r2SCAN gives SmTaO4 (P2/c) a bulk modulus B of 163 GPa.